Calculated properties

Crystal	Case	Functional	Remark	Saddle-point distance R(H···N) of the bond formed in the reaction [Å]	Saddle-point distance R(Sn···O) of the bond formed in the reaction [Å]	TS bond length of the scissile O-H bond [Å]	TS bond length of the scissile Sn-N bond [Å]	Transition-state ν_imag (lower bound) [cm^-1]
amorphous InGaZnO₄ with 6.9 × 10¹⁴ OH groups/cm²	reaction O-H* + Sn(tBu)(NMe2)3 → O-Sn(tBu)(NMe2)2* + HNMe2 (first ligand exchange), 1.16 nm² supercell	r2SCAN+rVV10	one patch of a glass that a learned potential made	1.38	2.24	1.12	2.22	469